At the r²SCAN+D4 level, vanadium pentoxide (V2O5) (P21/m) (metal: Li, role: cathode, start: crystal) shows a gravimetric Li capacity (1.5 V lower cut-off) of 442 mAh/g and a ΔV/V0 after Li uptake to a lower cutoff of 1.5 V of 8 %.